DFT results

NbMo5IrPt (space group Pmm2) was studied in revPBE, where its density of states within about 0.2 eV of the Fermi level equals 1.206 states/eV per atom. Within rev-vdW-DF2, HfZrSnTe6 (space group P3m1) is found to have a density of states within about 0.2 eV of the Fermi level of 0.330 states/eV per atom. AuSn$_{2}$ (space group I4/mmm) (-1.2% biaxial strain in the (001) plane) was studied in GGA-PBEsol (remark: doubtful: the k-mesh, or the interpolation on it, may be too coarse), where its density of states within about 0.2 eV of the Fermi level equals 0.338 states/eV per atom and its mean Fermi velocity equals 9.849 10⁵ m/s. NbMoCo$_{6}$ (space group P-6m2) was studied in GGA-PBE, where its density of states within about 0.2 eV of the Fermi level equals 0.825 states/eV per atom, its spin polarisation near the Fermi level equals 5.88 % and its largest spin moment on one atom equals 0.424 μB.